When Sr3TaNbO8 (R3m) is calculated with AM05, the ΔE_f is -3.09 eV atom⁻¹.
When Zr4Nb4BiSb3 (#38) is calculated with DFT-r2SCAN, the bulk modulus K is 129 GPa.
We ran PBEsol+SOC on the (100) surface of BaAgSn (P4/nmm) (9.7 Å film) and found that its workfunction is 3.03 eV.
When SrCo2O3 (#65) is calculated with rigid-ion Morse (force field) (remark: doubtful: it relaxed to a cell whose proportions differ from the given one's by over 8%), the volume is 13.9 Å³/atom.
When the (10-11) face of HfTi6Sn4 (#166) (film 4.8 angstroms in thickness) is calculated with DFT-HSE06, the calculated band gap is 0.00 eV.
We ran DFT-HSE06 on Cd2Hg3Zn2Te7 (#8) and found that its calculated largest gap near E_F is 0.578 eV and its calculated energy separation between the highest filled and lowest empty states is 0.578 eV.
We ran HSE12s on the point defect C_{Ge} in copper germanium telluride (Cu2GeTe3) (#8) (sublattice concentration 1/5) and found that its average DOS within approximately ±0.4 eV of the Fermi level is 0.156 states/eV per atom.
We ran vdW-DF2 on the point defect P_{As} in Cu3AsS2Se2 (#5) (sublattice concentration 1/4) and found that its average DOS within approximately ±0.4 eV of the Fermi level is 0.534 states/eV per atom.